First-principles data

formula & space group & system & theory & remark & result \\
\hline
CoGaPtSc & F-43m & - & PET-OMat-S (machine-learned potential) & - & ΔHf -0.70 eV per atom \\
Hg6Mg2SSeTe6 & Pm & - & MACE-MPA-0 (machine-learned potential) & - & ΔHf -0.40 eV per atom \\
TiTaNbRu3 & P4mm & - & r2SCAN & - & lattice parameter a 3.067 angstrom; unit cell dimension c 9.792 angstrom \\
ordered La2Br2.5Cl0.5 & C2/m & - & r2SCAN & - & average DOS within approximately ±0.2 eV of the Fermi level 0.415 states/eV per atom \\
Nb2Te & C2/m & I substituting for Te (site 2 of 2), 1 in 12 & r2SCAN+SOC & doubtful: it includes the strain energy of another functional's geometry & substitutional energy 1.08 eV \\
Al4IrNi2Rh(11-20) surface & R-3m & 10.4 Å slab & HSE06 & - & E_vac − EF 4.98 eV \\
Ir2Ni & Pnma & neutral missing Ni atom, 24-atom host supercell, Ir-rich regime & rev-vdW-DF2 & doubtful: it includes the strain energy of another functional's geometry & defect formation energy 1.96 eV \\
C4SiTi2W & Cm & - & PBEsol & - & calculated E_gap 0.00 eV \\
LaRuNAs & P4/nmm & - & HSE06 & doubtful: it includes the strain energy of another functional's geometry & ΔHf -0.98 eV per atom \\
La3MoO6 & R-3 & neutral missing O atom (next to 1 Mo), 40-atom host supercell, chemical potentials taken from the elemental phases & r2SCAN & not the ground state & defect formation energy 6.19 eV \\
Ba2S & P4/nmm & - & LDA & - & average DOS within approximately ±0.4 eV of the Fermi level 0.650 states/eV per atom \\
Sr2LaFeO6 & Fm-3m & - & PBEsol & not the ground state; doubtful: two programs disagree under PBEsol & elastic stiffness constant C44 -21.48 GPa \\